## orthorhombic Ge$_{3}$Si$_{5}$ in Pmm2, No. 25, neutral point defect $\mathrm{Si_{Ge}}$ (site 2 of 3), Ge-rich environment, 32 atoms per supercell
PBEsol results
E$_{f}$: 0.0 eV

## hexagonal SrGa$_{2}$ in P6/mmm, No. 191, neutral point defect $\mathrm{V_{Sr}}$, Ga-rich environment, 24 atoms per supercell
PBEsol results
remark: doubtful
E$_{f}$: 1.8 eV

## hexagonal WMo$_{3}$Te$_{8}$ in P$\bar{6}$m2, No. 187, neutral point defect $\mathrm{V_{Te}}$ (site 4 of 4), 36-atom cell, μ$_{i}$ = μ$_{i}$(pure element)
PET-OMat-S (machine-learned potential) results
remark: doubtful: it includes the strain energy of another functional's geometry
E$_{f}$: 2.7 eV

## tetragonal Hf$_{4}$TaC$_{5}$ in I4/m, No. 87, neutral point defect $\mathrm{V_{C}}$ (next to 4 Hf and 2 Ta), 30-atom cell, μ$_{i}$ = μ$_{i}$(pure element)
MACE-MPA-0 (machine-learned potential) results
E$_{f}$: 1.3 eV

## trigonal Mg$_{2}$Zn$_{2}$S$_{3}$Se in P3m1, No. 156, neutral point defect $\mathrm{Se_{S}}$ (next to 3 Mg and 1 Zn), 32-atom cell, μ$_{i}$ = μ$_{i}$(pure element)
PET-OMAD-S (machine-learned potential) results
E$_{f}$: 0.5 eV

## AlTaO4 in P2/c, neutral O vacancy (next to 1 Al and 2 Ta), 24-atom cell, from the pure elements
MACE-MPA-0 (machine-learned potential) results
E$_{f}$: 5.7 eV

## trigonal Al$_{2}$Cu in P$\bar{3}$m1, No. 164, neutral point defect $\mathrm{V_{Cu}}$, Al-rich environment, 27 atoms per supercell
LDA results
remark: doubtful: it includes the strain energy of another functional's geometry
E$_{f}$: 0.7 eV

## 3R-CaSi2 in R-3m, neutral Si vacancy, under -1.2% of biaxial strain in the (0001) plane, 48-atom cell, Si-rich
PBEsol results
E$_{f}$: 2.5 eV

## trigonal SiMoN$_{2}$ in P3m1, No. 156, neutral point defect $\mathrm{Mo_{i}}$, 36-atom cell, μ$_{i}$ = μ$_{i}$(pure element)
PBE results
E$_{f}$: 5.6 eV

## PtCuAl3 in P3m1, neutral N interstitial, 30-atom cell, from the pure elements
PBE results
remark: doubtful: it includes the strain energy of another functional's geometry
E$_{f}$: 0.0 eV

## SnPbSSe in R3m, neutral Sn-on-Pb antisite, 28-atom cell, from the pure elements
rSCAN results
remark: doubtful: it includes the strain energy of another functional's geometry
E$_{f}$: 0.5 eV

## trigonal NbSnSe$_{4}$ in P$\bar{3}$m1, No. 164, neutral point defect $\mathrm{V_{Se}}$ (next to 3 Sn), 24-atom cell, μ$_{i}$ = μ$_{i}$(pure element)
PET-OMAD-S (machine-learned potential) results
remark: doubtful: it includes the strain energy of another functional's geometry
E$_{f}$: 1.2 eV

## cubic Nb$_{6}$AlIn in Pm$\bar{3}$, No. 200, neutral point defect $\mathrm{Nb_{In}}$, 32-atom cell, μ$_{i}$ = μ$_{i}$(pure element)
rSCAN results
remark: doubtful: it includes the strain energy of another functional's geometry
E$_{f}$: -0.2 eV

## spinel CuCr$_{2}$Se$_{4}$, neutral point defect $\mathrm{N_{i}}$, 28-atom cell, μ$_{i}$ = μ$_{i}$(pure element)
PBEsol results
remark: doubtful: it includes the strain energy of another functional's geometry
E$_{f}$: 2.3 eV

## Ge3Si3N8 in P-6, neutral N vacancy (next to 2 Ge and 1 Si), 28-atom cell, from the pure elements
PBEsol results
remark: doubtful
E$_{f}$: 3.4 eV

## Hf$_{2}$ZrS$_{6}$, neutral point defect $\mathrm{V_{Hf}}$ in a sheet, 36-atom cell, μ$_{i}$ = μ$_{i}$(pure element)
PET-OMat-S (machine-learned potential) results
remark: doubtful: the cell's symmetry or starting geometry may have kept it from a lower structure
E$_{f}$: 9.1 eV